Calculated properties

formula; symmetry; system; functional; calculated band gap E_g [eV]
Be2CdHgS4; I-4; -; GLLB-SC; 3.23
orthorhombic potassium rubidium palladium hydride KRb3Pd2H4; Amm2; -1.6% uniaxial strain parallel to [010]; DFT-r2SCAN; 1.20
tetragonal lutetium aluminum silicide LuAlSi; I4_1md; -; vdW-DF-cx; 0.00
cubic Ru-Sn compound RuSn; P2_13; -; PBEsol+DMFT; 0.00